HSE06 on r²SCAN geometries predicts that an O atom (bonded to 1 In and 2 Ga; 3.19 Å from the defect) at an O vacancy (charge +2; the missing O was bonded to 1 In and 2 Ga; nearest metals Ga at 2.0 Å, Ga at 2.3 Å, In at 2.5 Å, Ga at 2.9 Å and Ga at 3.1 Å) in amorphous ternary oxide containing indium and gallium in a mole ratio of 1 to 2 (remark: such values missed their lab check; a learned potential made the glass) has a quadrupole coupling C_Q of ¹⁷O of 6.59 MHz.